Computed values

PBEsol run on Cu2InBSe4 in I-4 finished: calculated band gap = 0.6 eV